DFT results

compound, system, functional, remark, C_Q (e²qQ/h) of ¹⁷O [MHz]
amorphous InGaZnO_x (In/Ga/Zn molar ratio 1/3/2), "O atom (bonded to 1 Ga and 3 Zn; 2.92 Å from the defect) at an O vacancy holding two H (charge 0; as two H on metals; the missing O was bonded to 2 Ga and 2 Zn; nearest metals Zn at 1.9 Å, Ga at 2.0 Å, Ga at 2.1 Å, Zn at 2.4 Å and Zn at 3.4 Å)", LAK on r2SCAN geometries, such values missed their lab check; a learned potential made the glass, 3.26
amorphous indium-zinc oxide (5:1 In:Zn), "O atom (bonded to 4 In at 2.09 to 2.26 Å), quenched sample no. 5, free of defects", HSE06 on r2SCAN geometries, "such values missed their lab check; a learned potential made the glass; the sign means little, as η is near 1", 1.93